{"compound": "lanthanum arsenate", "space_group": "I4₁/amd", "method": "HSEsol", "theoretical smallest direct gap [eV]": 5.983}
{"compound": "C₁₀H₈Br₂Cl₂Sb₂Pt", "space_group": "P1̄", "method": "r2SCAN+D3(BJ)", "theoretical smallest direct gap [eV]": 0.440}
{"compound": "CaIrO3-type Ga2O3", "space_group": "Cmcm", "method": "GW (G0W0@r2SCAN)", "theoretical smallest direct gap [eV]": 3.430, "measured": "Ga2O3 (β, C2/m): smallest direct gap 4.9 eV (ARPES)"}
{"compound": "ordered Hg₀.₅Cd₀.₅Te", "space_group": "P6₃mc", "system": "keeping the HgZnTe₂ lattice", "method": "PBE0", "theoretical smallest direct gap [eV]": 1.537}